DFT results

| crystal | space group | system | theory | result |
|---|---|---|---|---|
| CdGeN₂ | R3̄m | - | r²SCAN | density of states within about 0.2 eV of the Fermi energy 0.141 states/eV per atom; elastic stiffness c11 99.50 GPa; elastic stiffness c12 50.30 GPa; elastic stiffness c13 66.42 GPa; elastic stiffness c33 244.3 GPa; elastic stiffness c44 -13.77 GPa |
| Ti₂N₂Se | P3̄m1 | on the lattice of Ti2N2S | HSE | density of states within about 0.2 eV of the Fermi energy 0.025 states/eV per atom; G_VRH 104.6 GPa; aggregate Young's modulus Y (VRH) 271.2 GPa; elastic stiffness c11 339.6 GPa; elastic stiffness c12 178.6 GPa; elastic stiffness c13 148.3 GPa |
| ScTaP₂ | P4/mmm | - | TPSS | density of states within about 0.2 eV of the Fermi energy 0.484 states/eV per atom; mean Fermi velocity ⟨vF⟩ 6.880 10⁵ m/s |
| Li₂InGa₄ | C2/m | - | optB88-vdW | density of states within about 0.2 eV of the Fermi energy 0.364 states/eV per atom |
| PrScOS2 | P4/nmm | - | PBEsol+SOC | density of states within about 0.2 eV of the Fermi energy 1.551 states/eV per atom; largest local magnetic moment (spin contribution) 1.656 μB; largest orbital moment magnitude on any atom 1.624 μB |
| NbRh2Cu3Al2 | P3m1 | - | r²SCAN | density of states within about 0.2 eV of the Fermi energy 0.455 states/eV per atom |
| Ti2GaN | P63/mmc | - | r²SCAN | density of states within about 0.2 eV of the Fermi energy 0.400 states/eV per atom |
| D03 Ni₃Sn | - | - | optB88-vdW | density of states within about 0.2 eV of the Fermi energy 0.688 states/eV per atom; mean Fermi velocity ⟨vF⟩ 4.743 10⁵ m/s |
| ZrCd₂Sb | I4̄m2 | on the lattice of ZrZn2Sb | MS-PBEl | density of states within about 0.2 eV of the Fermi energy 0.346 states/eV per atom; mean Fermi velocity ⟨vF⟩ 5.538 10⁵ m/s |
| Al₄N₂PSb | R3m | - | rev-vdW-DF2 | density of states within about 0.2 eV of the Fermi energy 0.186 states/eV per atom |
| Zr2TiWN4 | C2/m | - | LDA | density of states within about 0.2 eV of the Fermi energy 0.311 states/eV per atom |
| D019 WCo₃ | - | -1.2% biaxial strain in the (0001) plane | HSE | density of states within about 0.2 eV of the Fermi energy 0.207 states/eV per atom; spin polarization ratio near the Fermi energy -21.12 %; largest local magnetic moment (spin contribution) 1.151 μB |
| CaLa₂Ag₆ | P6/mmm | -2.4% uniaxial strain along [11-20] | r2SCAN+SOC | density of states within about 0.2 eV of the Fermi energy 0.683 states/eV per atom |
| CeNiAl2 | Cmcm | - | mBEEF | density of states within about 0.2 eV of the Fermi energy 1.028 states/eV per atom; spin polarization ratio near the Fermi energy 43.31 %; largest local magnetic moment (spin contribution) 0.848 μB |
| Cu2Ag | P63/mmc | - | r²SCAN | density of states within about 0.2 eV of the Fermi energy 0.247 states/eV per atom |
| Hf₂Co₃Ni₄ | C2/m | -1.6% biaxial strain in the (010) plane | r²SCAN | density of states within about 0.2 eV of the Fermi energy 0.706 states/eV per atom; spin polarization ratio near the Fermi energy -31.88 %; largest local magnetic moment (spin contribution) 1.556 μB; strain energy 6.953 meV atom⁻¹; average in-plane normal stress (+ tensile, − compressive) -5.463 GPa |